Calculated properties

[rev-vdW-DF2] Mo(NMe2)4 adsorbed on Ru(0001), with a quarter layer of O in hcp hollows (2×2), coverage 0.99 per nm², intact (remark: not checked against measurements; partly dissociated, with a bond stretched by over 18%): adsorption energy (negative if bound) = -2.96 eV